Computed values

HfO2/SiO2 gate stack on Si(110), O atom (bonded to 4 Hf at 2.11 to 2.35 Å; 2.1 Å from the defect's centre; 1.6 Å into the amorphous HfO2 from the SiO2/HfO2 interface nearest the channel's upper face) at an O vacancy (charge 0; 3.5 Å into the amorphous HfO2 from the SiO2/HfO2 interface nearest the channel's upper face) in a stack by HSE06 (remark: one small model of the interface) -> ground-state intrinsic atomic orbital (IAO) charge on the oxygen atom -0.82 e
nitrided SiO2 on Si(001), O atom (bonded to 2 Si at 1.62 Å with an angle of 131°; 3.5 Å from the defect's centre; 2.0 Å into the amorphous SiO2 from the interface) at a Si dangling bond (backed by three Si) with added Cl (charge 0; 0.4 Å into the Si from the interface) in a stack by HSE06 (remark: one small model of the interface) -> ground-state intrinsic atomic orbital (IAO) charge on the oxygen atom -0.91 e